Computed values

## Cs2RbKH4 in Cmmm, orthorhombic
GGA-PBEsol results
bulk modulus: 11 GPa

## GaAl2P3 in C2221, orthorhombic
GW (G0W0@r2SCAN) results
computed band gap: 2.4 eV

## Cu2HgSnS2Se2 in C2
HISS results
electron effective mass: 0.12 electron masses

## ScAlB2N4 in Pm, monoclinic
GGA-PBEsol results
mean electronic relative permittivity: 6.160
long-wavelength refractive index (mean over directions): 2.482
lowest optical phonon at the zone centre (negative if imaginary): 62.92 cm⁻¹

## ScGaCo2 in I4/mmm, tetragonal
r²SCAN results
lattice constant a: 4.176 Å
lattice constant c: 5.905 Å
density: 7.498 g/cm³
mean distance to the nearest neighbour: 2.557 Å
mean distance from Ga to its 8 nearest neighbours: 2.557 Å

## LiOsF6 in R-3, rhombohedral
PET-OMat-S (machine-learned potential) results
lowest optical phonon at the zone centre (negative if imaginary): 71.28 cm⁻¹

## AuB3 in P-6m2, hexagonal
LDA results
volume: 9 Å³ per atom

## ScAl2N3 in I-4m2
PBEsol on HSE06 bands+SOC results
electron mobility at 300 K (mean over directions): 470.9 cm²/(V s)
electron mobility at 300 K (in the basal plane): 485.7 cm²/(V s)
electron mobility at 300 K (along c): 441.3 cm²/(V s)
electron mobility at 300 K (along the stress): 441.3 cm²/(V s)
electron mobility at 300 K (across the stress, on average): 485.7 cm²/(V s)
hole mobility at 300 K (mean over directions): 22.02 cm²/(V s)

## Ag2CdTiTe4 in I-42m, tetragonal
HSE06 results
volume: 33 Å³ per atom

## LaTiNi2 in Amm2
GGA-PBEsol results
formation energy: -0.2 eV per atom

## Sc2InGaN4 in P2/m, monoclinic, biaxial ε∥ = +2.4%, (001) plane
DD-r2SCANH results
computed band gap: 2.5 eV

## Mg3Co2Ga in P4/mmm, tetragonal
HSE06 results
remark: doubtful: it relaxed to a cell whose proportions differ from the given one's by over 8%
formation energy: -0.1 eV per atom

## Ba3PtAu2As3 in R32, rhombohedral
OFR2 results
volume: 26 Å³ per atom

## ScCuSi in P63/mmc, hexagonal
r²SCAN results
remark: without LO-TO splitting
highest zone-center phonon: 364 cm⁻¹

## WPt2 in Cmcm, orthorhombic
LDA results
formation energy: -0.4 eV per atom

## Ba3HfZr2O9 in P-3m1, trigonal
HSE06 results
remark: doubtful
hole mass (harmonic mean over directions): 1.200 m_e

## In4AuSb2As3 in Imm2, orthorhombic
r²SCAN results
formation energy: -0.2 eV per atom

## SnPbGe4S2Te4 in Cm
MACE-MPA-0 (machine-learned potential) results
formation energy: -0.2 eV per atom

## Na2Cu2ZrO4 in C2/m, monoclinic
SevenNet-0 (machine-learned potential) results
formation energy: -1.8 eV per atom

## Na2CdGeSeS3 in Cm
vdW-DF3-opt1 results
hole mass (harmonic mean over directions): 0.908 m_e
energy of mixing from Na2CdGeSe4 and Na2CdGeS4 in the I-42m structure: 3.838 meV/atom

## TaMo5 in P4/mmm, tetragonal
HSE06 results
remark: doubtful: it includes the strain energy of another functional's geometry
formation energy: -0.1 eV per atom

## CsOsF6 in R-3m, +1.2% shear strain between [1-100] and [11-20]
HSE12s results
magnetic moment: 0.4 μB per atom

## TiPtAl in P63/mmc, hexagonal
LDA results
remark: doubtful: it includes the strain energy of another functional's geometry
formation energy: -0.9 eV per atom

## ZnCd3Te3Se in R3m
r²SCAN results
hole mass (harmonic mean over directions): 0.242 m_e